With vdW-DF2, we obtain for antimony at the tin position (site 1 of 2) in Sn3AuBa2 (Fmmm) (substituted fraction x = 1/12) a density of states within about 0.4 eV of the Fermi level of 0.406 states/eV per atom.
Calculations on Cd substituting for In in Pd8In2Bi (Cmmm) (1 in 6) with r2SCAN+SOC yield a density of states within about 0.4 eV of the Fermi level of 0.458 states/eV per atom.
Calculations on a neutral Al interstitial in BaMg7Al5 (Cm) (26-atom cell) with PBEsol yield a density of states within about 0.4 eV of the Fermi level of 0.409 states/eV per atom.
With BEEF-vdW, we obtain for hafnium at the aluminum position in aluminum diboride (P6/mmm) (substituted fraction x = 1/18) a density of states within about 0.4 eV of the Fermi level of 0.115 states/eV per atom.
Calculations on a neutral vacancy on the aluminum sublattice (site 1 of 3) in Al3Ag7 (P1) (simulation box of 30 atoms) with HSE06 yield a density of states within about 0.4 eV of the Fermi level of 0.250 states/eV per atom.
With SG4, we obtain for Sn2Au9Ca3 (C2/m) a density of states within about 0.4 eV of the Fermi level of 0.382 states/eV per atom.
Calculations on a neutral oxygen interstitial defect in Ga9ZrSc2 (P4/mmm) (simulation box of 24 atoms) with HSE06 yield a density of states within about 0.4 eV of the Fermi level of 0.319 states/eV per atom.
Calculations on AgSrSi (I-4m2) with r2SCAN+SOC yield a density of states within about 0.4 eV of the Fermi level of 0.521 states/eV per atom.
Calculations on silicon at the oxygen position (next to 1 Al and 2 W) in AlWO4 (Cmmm) (12.5% Si substitution) with HISS+SOC (remark: doubtful: the average over energy may be far from the value at the Fermi level itself, and can even change the other way) yield a density of states within about 0.4 eV of the Fermi level of 0.074 states/eV per atom.
With HSE06, we obtain for MnYGe (Pnma) a density of states within about 0.4 eV of the Fermi level of 0.514 states/eV per atom and a largest spin moment on one atom of 4.243 μB.
With optB88-vdW, we obtain for Cu4Ag5 (P31m) a density of states within about 0.4 eV of the Fermi level of 0.252 states/eV per atom.
Calculations on cobalt at the iridium position in rutile iridium oxide (12.5% Co substitution) with r2SCAN yield a density of states within about 0.4 eV of the Fermi level of 0.463 states/eV per atom.
With HSE06, we obtain for indium at the gold position in Sn3AuBa (I4mm) (substituted fraction x = 1/5) a density of states within about 0.4 eV of the Fermi level of 0.284 states/eV per atom.
Calculations on ZnAg5As (P4/mmm) with r2SCAN+SOC yield a density of states within about 0.4 eV of the Fermi level of 0.307 states/eV per atom.
Calculations on a neutral carbon interstitial in TiHf4CN4 (I4/m) (simulation box of 30 atoms) with HSEsol yield a density of states within about 0.4 eV of the Fermi level of 0.275 states/eV per atom.
Calculations on zinc at the silver position (site 1 of 2) in Ag3Au12Mn (P4/mmm) (substituted fraction x = 1/6) with PBEsol yield a density of states within about 0.4 eV of the Fermi level of 0.331 states/eV per atom, a spin polarisation near the Fermi level of -11.71 %, a net spin moment of the cell of 8.926 μB and a largest spin moment on one atom of 4.170 μB.